## Ag2CuAsS4 (Aem2)
DFT (r2SCAN) results
average volume per atom: 21 Å3/atom